First-principles data

With PBEsol ΔSCF on r2SCAN+rVV10 geometries, we obtain for an O atom (bonded to 2 H, and to Al of the surface; donating an H bond to O) of intact adsorbed H2O on amorphous Al₂O₃ bearing 7.2 OH groups per square nanometer (adsorbed at a surface density of 0.90 × 10¹⁴ per cm²) (remark: one small patch, and a learned potential made the glass; the surface is metastable, as it has a lower form) an E_B(O 1s) (adsorbate-free surface E_vac = 0, calibrated to one experimental line) of 538.08 eV and a ΔBE(O 1s) vs. the substrate peak of 2.04 eV. Calculations on interstitial Y in diamond cubic Si [Fd-3m] (charge +2, spin 1/2, about C3v symmetry, nucleus: Si with 4 Si at 2.35 to 2.36 Å, 4.55 Å from the atom with the most spin, mean of 3 alike) with PBEsol on HSE06 geometries yield an atomic spin population (Voronoi partitioning) of 0.005 electrons. Calculations on the gas-phase ion-pair formation e⁻ + AlCl3(NCMe) → AlCl3⁻ + MeCN⁺ + e⁻ (NCMe: acetonitrile) with B2GP-PLYP-D3(BJ)//ωB97X-D3(BJ) (remark: not checked against measurements) yield an E_th (thermochemical, 0 K) of 12.01 eV. Calculations on the gas-phase dissociative electron attachment e⁻ + HfMeF2 → HfF2⁻ + CH3 with B2GP-PLYP-D3(BJ)//ωB97X-D3(BJ) (remark: not checked against measurements) yield an E_th (thermochemical, 0 K) of 2.15 eV.